Calculated properties

Task: estimate the DD-PBE0 on HSE06 geometries result for an aluminum–oxygen divacancy (VAl–VO) in theta-Al2O3 (charge -2, spin 1/2, on the Al site with 4 O at a mean 1.77 Å and the O site with 3 Al at a mean 1.83 Å, about Cs symmetry, nucleus: Al with 4 O at 1.75 to 1.81 Å, 3.29 Å from the atom with the most spin).
Answer: ²⁷Al quadrupolar coupling constant 6.28 MHz and integrated spin magnetization in the atom's Voronoi volume 0.008 electrons

Task: estimate the HSE06 result for aluminum-site magnesium (MgAl) in AlN (charge 0, spin 1/2, about C3v symmetry, nucleus: Al with 4 N at 1.87 to 1.91 Å, 1.91 Å from the atom with the most spin, mean of 3 alike).
Answer: ²⁷Al quadrupolar coupling constant 5.63 MHz, η 0.47, integrated spin magnetization in the atom's Voronoi volume -0.004 electrons, local s-channel spin population (PAW-sphere projection) -0.003 electrons, p contribution to the site's PAW-sphere spin magnetisation -0.005 electrons and d-projected spin magnetization within the atom's PAW sphere 0.003 electrons